{"compound": "B₂Ta₂W", "system": "slab model of the (100) surface, about 12 Å thick (on the ordered crystal's own axes), with Mo for the outermost Ta", "method": "DFT-HSE06", "DOS within ~0.2 eV of EF [states/eV per atom]": 0.337}
{"compound": "PdPtSe₃Te", "space_group": "Pc", "system": "(010) surface plane, 18.0 Å film", "method": "rev-vdW-DF2", "DOS within ~0.2 eV of EF [states/eV per atom]": 0.397}
{"compound": "La₄PdZn", "space_group": "P4/mcc", "system": "(101) surface plane, 4.7 Å film", "method": "DFT-r2SCAN", "DOS within ~0.2 eV of EF [states/eV per atom]": 1.291}
{"compound": "NiAu4", "space_group": "I4/m", "system": "(101) surface, 10.0 Å film", "method": "DFT-r2SCAN", "DOS within ~0.2 eV of EF [states/eV per atom]": 0.554}